compound & system & functional & remark & infrared intensity per cell of a single line as high as the gain peak [km/mol] \\
\hline
Si(111) covered with hydrogen except at the reacting site & gain peak (mostly the Si-H stretch of SiH bonded to three Si) in the infrared difference spectrum (after less before, reacting groups only, field normal to the surface, 20 cm-1 line width) of the step BH3(g) → BH2* + H* (at two neighbouring top atoms (bare Si and bare Si)), 1.2 nm² cell & r²SCAN+rVV10 & not checked against measurements; the product may have lower forms & 11 \\
alpha-cristobalite SiO2 (101) surface carrying 4.9 × 10¹⁴ single silanols/cm² & gain peak (mostly the antisymmetric N-C stretch of CH2 bonded to C and N; the higher in wavenumber of 2 such) in the infrared difference spectrum (after less before, reacting groups only, field normal to the surface, 20 cm-1 line width) of the step O-H* + Hf(NEt2)4 → O-Hf(NEt2)3* + HNEt2, 1.6 nm² cell & r²SCAN+rVV10 & not checked against measurements; the product may have lower forms & 23 \\
H-terminated Ge(100)-(2×1) (one H per dimer atom) & gain peak (mostly the C-H stretch of CH3 bonded to N; the higher in wavenumber of 2 such) in the infrared difference spectrum (after less before, reacting groups only, field normal to the surface, 20 cm-1 line width) of the step Ge-H* + Hf(NEtMe)4 → Ge-NEtMe* + HfH(NEtMe)3, 1.3 nm² cell & r²SCAN+rVV10 & not checked against measurements; the product may have lower forms & 23 \\